compound	case	method	remark	min. harmonic freq. in the band [cm⁻¹]	highest harmonic normal-mode frequency within the band [cm⁻¹]	ω<sub>harm</sub> for an E-field along the surface normal [cm⁻¹]	infrared absorption wavenumber (harmonic approx., in-plane field) [cm⁻¹]
α-cristobalite SiO2(101) with 4.9 single silanols per nm²	band of the Mo-O stretch of OH bonded to Mo (mixed with the torsion of OH bonded to Mo; 2 modes per cell) at the reacting site after the step O-MoOCl3* + H2O → O-MoOCl2(OH)* + HCl (earlier: MoOCl4 binds at O-H and loses Cl as HCl), 1.6 nm² cell	r²SCAN+rVV10	such values missed their lab check in r2SCAN+rVV10; the product may have lower forms; less sure, as it couples to atoms that were held	759	786	770	761